Calculated properties

We ran PBEsol on HSE06 geometries on Ba on Hf's site next to interstitial F in monoclinic HfO2 in P21/c (charge 0, spin 1/2, about C1 symmetry, nucleus: F with 3 Hf at 2.17 to 2.66 Å, 2 O at 2.27 to 2.37 Å and 1 Ba at 2.40 Å, part of the defect, 3.02 Å from the atom with the most spin) (remark: a lower, rearranged state exists; in a test radical the isotropic part was over 25% off the all-electron value) and found that its ¹⁹F isotropic hfc constant is -2.22 MHz and its ¹⁹F dipolar hyperfine coupling T (A∥ = A_iso + 2T) is 2.06 MHz. We ran HSE on the Ti_Hf-F_O associate in ordered Hf0.5Zr0.5O2 in Pc (polar orthorhombic phase, Hf and Zr in alternate (001) planes, charge +2, spin 1/2, on the O site with 1 Hf and 2 Zr at a mean 2.11 Å, about C1 symmetry, nucleus: F with 2 Zr at 2.11 to 2.24 Å and 1 Ti at 2.44 Å, part of the defect, 2.75 Å from the atom with the most spin) (remark: in a test radical the isotropic part was over 25% off the all-electron value) and found that its ¹⁹F isotropic hfc constant is -9.86 MHz and its ¹⁹F dipolar hyperfine coupling T (A∥ = A_iso + 2T) is 1.44 MHz. We ran HSE on Ca on Al's site next to F on O's site in α-Al2O3 in R-3c (charge +1, spin 1/2, about C1 symmetry, nucleus: F with 2 Al at 1.83 to 1.99 Å and 1 Ca at 2.10 Å, part of the defect, 5.73 Å from the atom with the most spin) (remark: in a test radical the isotropic part was over 25% off the all-electron value) and found that its ¹⁹F isotropic hfc constant is -0.81 MHz and its ¹⁹F dipolar hyperfine coupling T (A∥ = A_iso + 2T) is 0.88 MHz.